DFT results

La-substituted wurtzite Al₀.₆₇Sc₀.₃₃N (8.33% cation-site substitution) ((0001) film at +2% biaxial strain, one quasi-random Al28Sc16La4N48 cell, uniform polarization reversal through the layered hexagonal structure) was studied in r2SCAN+rVV10 (remark: not checked against measurements), where its polarisation switching barrier equals 194.4 meV per formula unit, its total energy change on polarization reversal with the dopant configuration frozen equals 11.0 meV per formula unit and its spontaneous polarization Ps (half the switched charge along c) equals 91.8 μC/cm².
Within GGA-PBEsol, polar orthorhombic (Pca21) Hf0.5Zr0.5O2 with Mo on 12.5% of the cation sites and compensating vacancies on 6.25% of the cation sites (stress-free, one quasi-random Zr14Hf12Mo4O64 cell, lowest unconstrained path found for polarization reversal in 32 formula units) (remark: not checked against measurements) is found to have a polarisation switching barrier of 25.2 meV per formula unit.